Simulation summary

We ran r2SCAN on FeGe2 (P4/mmm, tetragonal) ((110)-layered antiferromagnetic order) and found that its density of states within about 0.4 eV of the Fermi level is 0.535 states/eV per atom, its largest spin moment on one atom is 2.072 μB and its energy relative to the ferromagnetic start is 11.33 meV per Fe atom. Experimentally, FeGe2 (I4/mcm) has an ordered moment of 1 μB (for Fe, 4.2 K, approximate). When LaPt2Zn2 (I4/mmm, tetragonal) is calculated with vdW-DF2, the lowest optical phonon at the zone centre (negative if imaginary) is 65.42 cm⁻¹.